{"formula": "yttrium cobalt copper germanide (Y₂CoCuGe₄)", "sg": "#38", "xc": "r2SCAN", "remark": "metallic, and in good metals electrons carry most of the heat", "Pugh's ratio B/G": 2.45, "longitudinal speed of sound [km/s]": 4.86, "transverse elastic wave velocity v_t [km/s]": 2.50, "average elastic wave velocity v_m [km/s]": 2.80, "θ_D [K]": 318, "κ_min [W m-1 K-1]": 0.80}
{"formula": "Sc₃RhCu₂ intermetallic", "sg": "#164", "xc": "r2SCAN", "remark": "metallic, and in good metals electrons carry most of the heat", "Pugh's ratio B/G": 2.63, "longitudinal speed of sound [km/s]": 5.29, "transverse elastic wave velocity v_t [km/s]": 2.66, "average elastic wave velocity v_m [km/s]": 2.98, "θ_D [K]": 346, "κ_min [W m-1 K-1]": 0.90}